DFT results

Formula, Space group, Functional, Formation energy from the elements [eV/atom]
LiAl2O2N, "Cmc2_1, No. 36", r2SCAN+rVV10, -2.54